Simulation summary

Cu(111) with one in four surface atoms substituted by W by PBEsol (remark: the added element's arrangement is assumed) -> d-band centre of top-layer Cu with respect to EF -3.04 eV, d-band centre of top-layer W with respect to EF -0.66 eV